Q: What does r2SCAN meta-GGA give for a neutral vacant Al site in YMn2Al2C (P4/mmm, No. 123) (24 atoms per supercell, pure elements as reference)?
A: The formation energy is 1.81 eV.